## In5BiSe4 (Immm, No. 71)
DFT-HSE06 results
theoretical E_gap: 0.00 eV

## Hf4MoSe8Te2 (P3m1)
PET-OMAD-S (machine-learned potential) results
remark: doubtful: it includes the strain energy of another functional's geometry
E_form: -1.00 eV/atom

## Ga2Al4As5P (P3m1, No. 156)
DFT-PBEsol results
E_form: -0.40 eV/atom

## HfCdMg2 (P4/mmm)
DFT-PBEsol results
frequency of the lowest Γ-point optical mode (negative values denote imaginary frequencies): 105.6 cm-1

## ε1-Cu3Ge (Pmmn), +2% biaxial strain in the (001) plane
DFT-r2SCAN results
maximum first-shell bond length around copper: 2.681 angstrom
ε_⊥ (normal to the (001) plane): -2.179 %

## CsMn2F5 (Imma)
PBE+U results
magnetic moment per atom: 0.00 μ_B/atom

## NaBiSn2O6 (Cmm2, No. 35)
DFT-PBEsol results
electron effective mass: 0.32 m₀

## CdRhCo2C (P4/mmm, No. 123)
PBEsol+SOC results
magnetic moment per atom: 0.21 μ_B/atom

## ordered V3Sn0.5Ge0.5 (Pm-3, No. 200)
DFT-PBEsol results
E_form: -0.24 eV/atom

## Mg3HfTi2Ag6 (Cmmm, No. 65), same cell size and shape as Mg3HfTi2Pd6
DFT-r2SCAN results
mean NN distance: 2.749 angstrom
first-shell ⟨d⟩ at the Ag site: 2.941 angstrom

## BaMgCu5P2 (P4/mmm)
DFT-HSE06 results
remark: doubtful
density of states within about 0.2 eV of the Fermi energy: 0.164 states/eV per atom

## MgBrI (P63mc, No. 186), under 4 GPa
rev-vdW-DF2 results
theoretical min. direct gap: 3.221 eV

## Y2TaNbSn2 (P-4m2)
MVS results
density of states within about 0.2 eV of the Fermi energy: 0.931 states/eV per atom

## C6F8O4 (P-1, No. 2), under 1.5 GPa
r²SCAN+D3(BJ) results
frequency of the lowest Γ-point optical mode (negative values denote imaginary frequencies): 63.51 cm-1

## In2Ga5PSb6 (R3m), +1.2% uniaxial strain along [0001]
N12 results
mean atomic volume: 29.2 Å3/atom

## ScTiCoIn (P4mm)
PET-OMat-S (machine-learned potential) results
remark: without LO-TO splitting
ω_max(Γ): 233 cm-1